{"formula": "melt-quenched amorphous InGaZnO4 (quench rate 270 K/ps)", "case": "O atom (bonded to 2 In and 1 Ga; 3.88 Å from the defect) at interstitial H (charge -1; as a hydroxyl; nearest metals Ga at 2.4 Å, In at 2.5 Å, Zn at 2.6 Å, In at 2.7 Å and Zn at 2.7 Å)", "xc": "r2SCAN", "remark": "not checked against measurements; a learned potential made the glass; it may ionize in a larger cell; metals trap two of the electrons, and in HSE06 such forms are almost never as stable as charge +1; includes a lasting rearrangement of the glass; without the cell's charged background, about 0.2 eV higher per unit of positive charge; with the core hole its sign may differ", "initial-state contribution to the O 1s binding energy shift from the average over O atoms in the defect-free film [eV]": -0.30, "O 1s binding energy shift in the initial-state approximation, relative to the same atom without the defect [eV]": 0.17}